DFT results

r²SCAN gives orthorhombic BaCd$_{2}$O$_{3}$ in Pmmn, no. 59 a ρ of 7.07 g cm⁻³, an energy above the convex hull of competing phases of 18 meV/atom and a crystal binding energy relative to isolated atoms of 3.87 eV per atom.
r2SCAN+rVV10 gives monoclinic Ag(C$_{4}$H$_{6}$N$_{2}$S)(NO$_{3}$) in P2$_{1}$, no. 4 a magnetic moment of 0.00 μB per atom.
r²SCAN predicts that BiMn2O6 in P-31m has a ρ of 6.88 g cm⁻³.
r²SCAN predicts that orthorhombic Sr$_{3}$(BO$_{3}$)$_{2}$ in Pnnm, no. 58 has a modulus of rigidity of 34 GPa and a Young's modulus of elasticity of 91 GPa.
HSE predicts that Ca2SnO4 in Pbam has a theoretical band gap E$_{g}$ of 4.50 eV. Measurements on it find a band gap of 5.05 eV.
r²SCAN gives the (0001) surface of Cu9Au5 in R-3m a surface formation energy of 0.96 J/m2.
r2SCAN+rVV10 gives monoclinic Hf$_{2}$ZrO in Cc, no. 9 a compression modulus of 155 GPa.
r²SCAN gives Nb$_{2}$SnC MAX phase in P6$_{3}$/mmc, no. 194 a ρ of 8.26 g cm⁻³, an energy above the convex hull of competing phases of -34 meV/atom, a crystal binding energy relative to isolated atoms of 6.40 eV per atom and a density of states at the Fermi energy of 0.41 per eV per atom. When it is measured, the density is 8.4 g/cm³.